| formula | space group | case | theory | remark | substitution energy [eV] |
|---|---|---|---|---|---|
| Bi2 I1 In1 S4 | C2/m | sulfur-site antimony (next to 1 Bi and 2 In), 1/24 substitution | r²SCAN+rVV10 | doubtful: it includes the strain energy of another functional's geometry | 2.6 |